First-principles data

PdRu₃Zr₂Si₃(110) slab (No. 38), 5.3 Å thick / r2SCAN+SOC (remark: doubtful: it includes the strain energy of another functional's geometry) / surface energy: 2.1 J/m^2